Simulation summary

Q: What does GGA-PBEsol give for the band of the bend of OH bonded to Si (mixed with the rock of CH3 bonded to C; the higher in wavenumber of 2 such; one mode per cell) at the reacting site after the step O-HfCl3* + tBuOH → O-HfCl2(OtBu)* + HCl (earlier: HfCl4 binds at O-H and loses Cl as HCl) on α-cristobalite SiO₂(101) surface with 4.9 single silanol groups per nm² (lateral cell size 1.6 nm²) (remark: not checked against measurements; the product may have lower forms)?
A: The IR intensity per cell with the field normal to the surface is 26 km/mol.